Task: estimate the DFT-r2SCAN result for IrPS (Pmn21).
Answer: formation energy from the elements -0.85 eV per atom

Task: estimate the DFT-r2SCAN result for CoS2 (Pa-3).
Answer: formation energy from the elements -0.46 eV per atom
Experimentally, it has a formation enthalpy of -153.2 kJ/mol (298 K).

Q: What does DFT-r2SCAN give for Zr7N6F2 (P-3m1)?
A: The formation energy from the elements is -2.17 eV per atom.

Q: What does r2SCAN+rVV10 give for NaSiB3 (R-3m)?
A: The formation energy from the elements is -0.15 eV per atom.

Task: estimate the r2SCANh result for BiSnCs (C2221).
Answer: formation energy from the elements -0.39 eV per atom

Q: What does DFT-r2SCAN give for Hf4C3Cl2 (P-3m1)?
A: The formation energy from the elements is -1.41 eV per atom.

Task: estimate the r2SCAN+rVV10 result for BaCu3Te3 (P63/m).
Answer: formation energy from the elements -0.58 eV per atom

Q: What does r2SCAN+D4 give for GeSiTe3 (R-3)?
A: The formation energy from the elements is -0.07 eV per atom.

Task: estimate the r2SCAN+D4 result for TiTe (P4/nmm).
Answer: formation energy from the elements -0.79 eV per atom

Q: What does DFT-HSE06 give for Sr3Li4Ge2N6 (C2/m)?
A: The formation energy from the elements is -0.57 eV per atom.

Q: What does DFT-r2SCAN give for Ta3Ru2 (C2/m)?
A: The formation energy from the elements is -0.35 eV per atom.

Q: What does DFT-r2SCAN give for tolbachite (CuCl2) (C2/m)?
A: The formation energy from the elements is -0.76 eV per atom.
Experimentally, CuCl2 (C2/m) has a formation enthalpy of -220.1 kJ/mol (298 K).

Task: estimate the r2SCAN+rVV10 result for Zr10Ir9AuGe2Sb8 (Cm).
Answer: formation energy from the elements -1.02 eV per atom

Q: What does DFT-r2SCAN give for Y2Ir3Ge5 (P4/mnc)?
A: The formation energy from the elements is -0.65 eV per atom.

Task: estimate the HSEsol result for SnYNaS4 (P2/c).
Answer: formation energy from the elements -1.35 eV per atom

Task: estimate the DFT-r2SCAN result for Ca7Pb6La2Ge6Si3O34 (Pm).
Answer: formation energy from the elements -2.52 eV per atom

Q: What does DFT-r2SCAN give for AlCo3Ni2Na2O12 (C2/m)?
A: The formation energy from the elements is -1.54 eV per atom.

Task: estimate the r2SCAN+U result for TiMgO3 (C2/m).
Answer: formation energy from the elements -3.19 eV per atom
As measured, TiMgO3 (geikielite, rhombohedral, R-3) has a formation enthalpy of -1573 kJ/mol (298 K).

Q: What does DFT-HSE06 give for defect chalcopyrite Al2HgS4?
A: The formation energy from the elements is -0.97 eV per atom.

Q: What does DFT-r2SCAN give for TiGeO3 (R-3)?
A: The formation energy from the elements is -2.45 eV per atom.

Task: estimate the DFT-r2SCAN result for Sn2AlNaSb4 (I-4).
Answer: formation energy from the elements -0.08 eV per atom

Task: estimate the DFT-r2SCAN result for Ti3ScMnLiO8 (R3m).
Answer: formation energy from the elements -3.07 eV per atom

Q: What does DFT-r2SCAN give for LaAlGeO5 (Pbam)?
A: The formation energy from the elements is -2.95 eV per atom.

Task: estimate the DFT-r2SCAN result for Ga5AuBe10Cu4S20 (I-4).
Answer: formation energy from the elements -0.92 eV per atom

Task: estimate the optB86b-vdW result for BiTlS2 (R-3m).
Answer: formation energy from the elements -0.47 eV per atom

Q: What does DFT-r2SCAN give for AgSc3N (Pm-3m)?
A: The formation energy from the elements is -1.00 eV per atom.

Q: What does DFT-r2SCAN give for NiVB3 (Cmcm)?
A: The formation energy from the elements is -0.57 eV per atom.

Q: What does r2SCAN+rVV10 give for BiTlSe2 (R-3m)?
A: The formation energy from the elements is -0.49 eV per atom.

Task: estimate the r2SCAN+U result for Mn2ZnO3 (Imm2).
Answer: formation energy from the elements -1.87 eV per atom

Q: What does r2SCAN+U give for VCrGaO4Br (C2/m)?
A: The formation energy from the elements is -2.08 eV per atom.

Q: What does DFT-r2SCAN give for Nb2Ba5O9 (I4/mmm)?
A: The formation energy from the elements is -2.98 eV per atom.

Q: What does optB86b-vdW give for Ge4SeS7 (C2/c)?
A: The formation energy from the elements is -0.31 eV per atom.